DFT results

Q: What does rev-vdW-DF2//r2SCAN+rVV10 give for the reaction Ru(dmbd)(CO)3 → Ru(dmbd)(CO)2* + CO (Ru(dmbd)(CO)3 = tricarbonyl(2,3-dimethylbutadiene)ruthenium) at a full inhibitor layer of (dimethylamino)trimethylsilane (bound by SiMe3(NMe2) + H* → SiC3H9* + C2H7N; 0.7 per nm²) on methylated amorphous SiO2 with 2.8 Si-CH3/nm² and 1.4 OH/nm² (model of SiOCH) (1.45 nm² periodic slab model) (remark: not checked against measurements; from a constrained structure, not a true saddle; one patch of a glass that a learned potential made; the slab may have a lower form)?
A: The apparent activation energy relative to the separated reactants is 1.43 eV, the ΔE‡ (from the adsorbed state) is 1.90 eV and the change in transition-state energy due to the inhibitor (inhibited − uninhibited, most favorable site on each) is 0.45 eV.